crystal & space group & system & functional & remark & result \\
\hline
(100)-oriented LiF surface & - & reaction Li(CF3COO)* → Li vacancy + Li(CF3COO)(g) at a top Li atom (originally bonded to 5 F), surface unit cell of 1.18 nm² & HSE06-D3(BJ)//r²SCAN+rVV10 & not checked against measurements & ΔE_des of the etch product 3.38 eV \\
amorphous SiO2 with 4.1 Si-CH3 groups/nm² & - & surface Si atom (bonded to 3 O, and to O of the adsorbate; 1.5 Å below the adsorbate-free surface's top heavy atom) beside reacted NO (turned into CH3NO (with CH3 from the slab, on Si)), at a coverage of 0.69/nm² & HSE06 ΔSCF on r²SCAN+rVV10 geometries & its lab check passed, but had no case like this; one small patch, and a learned potential made the glass; other products may be lower & binding energy E_b of the silicon 2p3/2 level with respect to the vacuum level of the surface without adsorbates (calibrated to one measured line) 108.16 eV; Si 2p3/2 CLS relative to the substrate component 0.06 eV \\
uncovered (111) face of iridium & - & band of the symmetric C-H stretch of CH2 bonded to two C (2 modes per cell) at the reacting site after the step Ru(EtCp)2 → C14H17Ru* + H* (Ru(EtCp)2 dissociates at a C-H bond of an ethyl's CH3), 1.0 nm² supercell & r²SCAN+rVV10 & such values missed their lab check in r2SCAN+rVV10; the product may have lower forms & harmonic vibrational frequency (intensity-weighted average) 2966 cm⁻¹; Morse-estimated fundamental ν_01 2830 cm⁻¹; harmonic vibrational frequency upon H-to-D isotopic substitution 2157 cm⁻¹ \\
first intermediate in the aqueous cleavage of the Si-H bond of Si(SiH3)2F-H (a cluster model of silicon) by water (helped by H3PO4) & - & 3 further explicit waters, etchant at 1 mol/L, associative path; at this point: adduct & B3LYP-D4/C-PCM & - & length of the Si–H bond to the leaving group 1.532 angstrom; new Si–O bond length 1.816 angstrom; bond angle between the newly attached and departing groups 86 ° \\
uncovered (100) face of copper & - & C atom (bonded to 3 H and C) of intact adsorbed EtSH, at a coverage of 0.99/nm² & PBEsol ΔSCF on r²SCAN+rVV10 geometries & not checked against measurements; the hole is probably overscreened in this small cell & core-level C 1s binding-energy shift (relative to C bonded to 3 H and C in gaseous EtSH, after adding the adsorbate-free surface's work function) -0.75 eV \\
amorphous In-Ga-Zn-O (In:Ga:Zn = 3:1:1) & - & Zn atom (bonded to 4 O; 3.42 Å from the defect) at interstitial H (charge -1; as H on metal; nearest metals In at 1.9 Å, In at 2.2 Å, Ga at 2.8 Å, Zn at 2.9 Å and In at 2.9 Å) & DFT-r2SCAN & not checked against measurements; a learned potential made the glass; usually not the lowest form at this charge; without the cell's charged background, about 0.2 eV higher per unit of positive charge; with the core hole its sign may differ & initial-state Zn 1s binding energy relative to the average for zinc in the defect-free film 0.00 eV; ΔE_B(Zn 1s, initial state) with respect to the same site in the defect-free cell -0.10 eV \\
pyridine adsorbed on GaAs(110), with one OH on each top Ga and one H on each top As & - & coverage 0.74 per nm², intact & r²SCAN+rVV10 & the surface is metastable, as it has a lower form & surface deformation energy 0.09 eV; adsorbate deformation energy 0.01 eV; interaction energy of the deformed adsorbate and surface -0.84 eV; non-local van der Waals contribution to the adsorption energy -0.29 eV \\
gallium zinc oxide (amorphous, 5 Ga per 1 Zn) & - & Ga atom (with a share of the trapped electrons; neighbours O at 1.87, 1.89 and 1.95 Å; nearest metal Ga at 2.43 Å; 1.6 Å from the defect) at an O vacancy holding one H (charge -1; as H on metal; the missing O was bonded to 3 Ga and 1 Zn; nearest metals Ga at 1.6 Å, Ga at 1.7 Å, Ga at 2.3 Å, Zn at 2.6 Å and Ga at 3.4 Å) & HSE06 on r²SCAN geometries & such values missed their lab check; a learned potential made the glass; metals trap two of the electrons & ⁷¹Ga QCC (C_Q) 28.1 MHz; EFG asymmetry parameter η 0.48 \\
the aqueous conversion of [Cd(C2H7O7P2)(H2O)4]⁺ (octahedral, singlet, ligand bound by 1 alcohol OH and 1 phosphoryl O, protonated at coordinated alcohol O and phosphoryl O ×3) to [Cd(C2H7O7P2)(H2O)3]⁺ (octahedral, singlet, ligand bound by 1 alcohol OH and 2 phosphoryl O, protonated at coordinated alcohol O and phosphoryl O ×3) & - & balanced by liquid water; ligand, in any protonation state: 1-hydroxyethane-1,1-diphosphonate & r²SCAN-D4/SMD//B3LYP-D4 with no outer waters & not checked against measurements & ΔG° at 25 °C 0.7 kJ/mol \\
(-111) surface of β-ZrF4 & - & reaction ZrH* + F* + SiH4(g) → ZrH2* + SiH3F(g) at a top Zr atom (originally bonded to 6 F), surface unit cell of 1.80 nm² & r²SCAN+rVV10 & not checked against measurements & ΔE_uptake of the ligand 0.96 eV \\
4H-SiC & P63mc & Zn on Si's site, on the hexagonal site of Si, net spin 1 μB at charge -1 and 0 μB at charge -2 & DD-r²SCAN & such values missed their lab check & classical (Franck-Condon) emission energy for radiative electron capture at charge -1 1.66 eV; vertical optical transition energy for electron ionization at q = -2 2.44 eV; E_em^vert (h⁺ capture, initial q = -2) 1.06 eV; vertical absorption energy for exciting a valence band electron to the defect at charge -1 1.85 eV \\
thermal NiCp(NO)/H2O2 ALD of Ni on Ni(111) & - & doses: 10 Pa for 2 s then 100 Pa for 10 s, with 5 s purges & a mean-field microkinetic model on r²SCAN+rVV10//rev-vdW-DF2 (worse than guessing on published processes) & this model missed its lab check; the model has no sink for the precursor's carbon, so any that stays limits growth & lowest deposition temperature within the ALD window, scanned from 50 to 400 °C 375 °C \\
amorphous In-Zn oxide (In:Zn = 1:3) & - & O atom (bonded to 3 In and 1 Zn at 1.92 to 2.28 Å), defect-free, quenched sample 7 & HSE06 on r²SCAN geometries & such values missed their lab check; a learned potential made the glass & ¹⁷O QCC (C_Q) -1.85 MHz \\
the aqueous oxidation of the Si-Si bond of SiH3-SiH3 (a cluster model of silicon) by H2O2 with HCl & - & 3 further explicit waters, etchant at 1 mol/L, its parts already together, multistep oxidation & PBE0-D3(BJ)/SMD//B3LYP-D4 & this method missed its lab check; the vibrations don't confirm a saddle & Gibbs free energy change at 25 °C from the separated reactants to transition state 1 (Si-O bond-forming step) 136.5 kJ/mol \\
Si–Ge bond oxidation by aqueous H2O2/HCl in the SiH3-GeH3 cluster model of SiGe & - & 3 more explicit waters, c(etchant) = 1 mol/L, etchant preassembled, oxidation in one step & ωB97M-V/C-PCM//B3LYP-D4 & this method missed its lab check; ωB97M-V's barriers for Ge and SiGe are far above those from measured etch rates & free energy of activation ΔG_act (25 °C, max. rise from reactants or any prior minimum) 132.9 kJ/mol; log10(k_Eyring/s⁻¹) per bond at 25 °C with 1 mol/L pre-associated etchant -10.5 \\
monoclinic (P21/c) Hf0.5Zr0.5O2 with Al on 3.12% of the cation sites, Gd on 3.12% of the cation sites and compensating vacancies on 1.56% of the O sites & - & stress-free, one quasi-random Hf15Zr15AlGdO63 cell & DFT-PBEsol & - & mean static dielectric constant at fixed strain 19.6; lowest eigenvalue of the clamped static dielectric tensor 16.5; intermediate principal value of the clamped static dielectric tensor 20.7; maximum principal value of the clamped static dielectric tensor (constant strain) 21.6 \\